Simulation summary

According to r2SCAN+SOC, a Va_Pd× center in PtPdSi [Pnma] (24-atom supercell) has a density of states within about 0.4 eV of the Fermi level of 0.216 states/eV per atom.
According to SOGGA11, ZrNbSb [Pnma] has a density of states within about 0.4 eV of the Fermi level of 0.500 states/eV per atom.
According to r2SCAN+SOC, a Sb_Te center (site 1 of 2) in Zr₃SSe₃Te₂ [P3m1] (substituted fraction x = 1/8) has a density of states within about 0.4 eV of the Fermi level of 0.222 states/eV per atom.
According to rVV10, a Va_Te× center in Cu₂Te [C2/m] (24-atom supercell) has a density of states within about 0.4 eV of the Fermi level of 0.327 states/eV per atom.
According to MS-PBEl, a neutral Se interstitial in TiMo3Se5Te3 [P1] (24-atom cell) has a density of states within about 0.4 eV of the Fermi level of 0.354 states/eV per atom.
At the DFT-r2SCAN level, CaAu₄P₂ [P4₂/mnm] shows a density of states within about 0.4 eV of the Fermi level of 0.194 states/eV per atom.
According to rVV10, a Se_S center (site 2 of 3) in NbW₂S₃Te₃ [Cm] (substituted fraction x = 1/9) has a density of states within about 0.4 eV of the Fermi level of 0.371 states/eV per atom.
At the DFT-HSE06 level, a neutral C interstitial in Hf4Nb2C3N3 [P2/m] (24-atom cell) shows a density of states within about 0.4 eV of the Fermi level of 0.224 states/eV per atom.